compound	case	method	remark	result
CH₃I on the Si-terminated ZrSi₂(021) surface (axes c < a < b)	-	detailed balance with unit sticking on r2SCAN+rVV10//rev-vdW-DF2	the same calculation in rev-vdW-DF2 missed its lab check on binding energies	log10(k_des/s⁻¹) at 200 °C 8.0; log10(k_des/s⁻¹) at 300 °C 9.2; log10(k_des/s⁻¹) at 400 °C 10.0
Al(N,N'-dimethylacetamidinate)Cl₂ fragment on Al/Ni-terminated NiAl(110)	Me-amd: N,N'-dimethylacetamidinate	detailed balance with unit sticking on r2SCAN+rVV10//rev-vdW-DF2	the same calculation in rev-vdW-DF2 missed its lab check on binding energies	log10(k_des/s⁻¹) at 200 °C 2.4
surface-bound H₂O on aluminum-terminated Ni₂Al₃(101̄1)	-	detailed balance with unit sticking on r2SCAN+rVV10//rev-vdW-DF2	the same calculation in rev-vdW-DF2 missed its lab check on binding energies	log10(k_des/s⁻¹) at 200 °C 6.8; log10(k_des/s⁻¹) at 300 °C 8.2; log10(k_des/s⁻¹) at 400 °C 9.1
ZnF₂/Pt(111) adsorption system	-	detailed balance with unit sticking on rev-vdW-DF2	this method missed its lab check on binding energies	log10(k_des/s⁻¹) at 200 °C 3.8; log10(k_des/s⁻¹) at 300 °C 5.7; log10(k_des/s⁻¹) at 400 °C 7.0
CH3CCH adsorbed on Rh(100)	-	detailed balance with unit sticking on rev-vdW-DF2	this method missed its lab check on binding energies	log10(k_des/s⁻¹) at 200 °C -17.3; log10(k_des/s⁻¹) at 300 °C -11.3; log10(k_des/s⁻¹) at 400 °C -7.1
Al(C₂H₅)₂Cl on the Al/Ru-terminated (110) surface of RuAl	-	detailed balance with unit sticking on optB88-vdW//rev-vdW-DF2	the same calculation in rev-vdW-DF2 missed its lab check on binding energies; some starts fell apart, so it may be short-lived	log10(k_des/s⁻¹) at 200 °C -5.2; log10(k_des/s⁻¹) at 300 °C -1.0; log10(k_des/s⁻¹) at 400 °C 1.9
Al(CH₃)I₂ on the θ-CuAl₂(101) surface terminated by Al and Cu	-	detailed balance with unit sticking on optB88-vdW//rev-vdW-DF2	the same calculation in rev-vdW-DF2 missed its lab check on binding energies; some starts fell apart, so it may be short-lived	log10(k_des/s⁻¹) at 200 °C -0.1; log10(k_des/s⁻¹) at 300 °C 2.9; log10(k_des/s⁻¹) at 400 °C 5.0
HiPr-amd adsorbed on Al/Cu-terminated η2-CuAl(001) (axes b < c < a)	HiPr-amd: N,N'-diisopropylacetamidine	detailed balance with unit sticking on rev-vdW-DF2	this method missed its lab check on binding energies	log10(k_des/s⁻¹) at 200 °C 0.0; log10(k_des/s⁻¹) at 300 °C 3.5; log10(k_des/s⁻¹) at 400 °C 6.0
surface-bound cyclo-CH(SiH₃)CHCHCHCH on Si-terminated, (210)-oriented HfSi (unit cell with b < c < a)	-	detailed balance with unit sticking on optB88-vdW//rev-vdW-DF2	the same calculation in rev-vdW-DF2 missed its lab check on binding energies	log10(k_des/s⁻¹) at 200 °C -1.1; log10(k_des/s⁻¹) at 300 °C 2.3; log10(k_des/s⁻¹) at 400 °C 4.7
Al(N(CH3)2)2Cl adsorbed on Al-terminated D023-ZrAl3(110)	-	detailed balance with unit sticking on optB88-vdW//rev-vdW-DF2	the same calculation in rev-vdW-DF2 missed its lab check on binding energies	log10(k_des/s⁻¹) at 200 °C -11.5; log10(k_des/s⁻¹) at 300 °C -6.1; log10(k_des/s⁻¹) at 400 °C -2.3
SiH3N(CH3)2 adsorbed on Co/Si-terminated CoSi2(110)	-	detailed balance with unit sticking on r2SCAN+rVV10//rev-vdW-DF2	the same calculation in rev-vdW-DF2 missed its lab check on binding energies; an adsorbed state has a lower form, perhaps behind a barrier	log10(k_des/s⁻¹) at 200 °C 7.3; log10(k_des/s⁻¹) at 300 °C 9.1; log10(k_des/s⁻¹) at 400 °C 10.3
CH₃F adsorbed on the TiSi₂ (131) facet terminated by silicon and titanium (C54 structure, a axis shortest, c axis longest)	-	detailed balance with unit sticking on optB88-vdW//rev-vdW-DF2	the same calculation in rev-vdW-DF2 missed its lab check on binding energies	log10(k_des/s⁻¹) at 200 °C 6.7; log10(k_des/s⁻¹) at 300 °C 8.1; log10(k_des/s⁻¹) at 400 °C 9.0